DFT results

bare Ir(111) slab, surface Ir atom (bonded to 9 Ir, and to N of the adsorbate; 0.1 Å above the adsorbate-free surface's top heavy atom) beside reacted SiH2(NEt2)2 (split into C8H20N2Si (on Ir) and 2 × H (on Ir)), adsorbate coverage of 0.63 per nm² by r2SCAN+rVV10 (remark: other products may be lower) -> shortest Ir-Ir bond distance 2.69 angstrom, longest Ir–Ir bond length 2.81 angstrom, surface–adsorbate Ir–N bond length 2.27 angstrom